Simulation summary

Calculations on GaN(0001), with NH2 on three in four of the top Ga atoms and NH3 on the rest, after adsorbing 7.6 HF per nm² (1.05 nm² cell) with r²SCAN+rVV10 (remark: from a provisional projection; the polar slab has an unscreened field) yield a baseline mean ICOHP per surviving Ga–N back bond, prior to modification, surface Ga that goes on to bond 1 added F of -5.63 eV and a bond-averaged ICOHP for intact back bonds from surface Ga with 1 added F to neighboring N, after modification of -5.83 eV.
Calculations on initially clean cubic TaN(100) after adsorption of 5.2 H atoms per nm² (0.77 nm² surface cell) with r²SCAN+rVV10 (remark: from a provisional projection; r2SCAN+rVV10's magnetism here may be an artefact; the slab may be too thin; the starting surface has a lower form) yield a baseline mean ICOHP per surviving Ta–N back bond, prior to modification, surface Ta that goes on to bond 1 added H of -4.08 eV and a bond-averaged ICOHP for intact back bonds from surface Ta with 1 added H to neighboring N, after modification of -3.73 eV.
With r²SCAN+rVV10, we obtain for a rearranged form of bare β-Si3N4(0001), after adsorbing 1.3 HF per nm² (1.50 nm² cell) (remark: from a provisional projection) a baseline mean ICOHP per surviving Si–N back bond, prior to modification, surface Si that goes on to bond 1 added F of -9.23 eV and a bond-averaged ICOHP for intact back bonds from surface Si with 1 added F to neighboring N, after modification of -7.94 eV.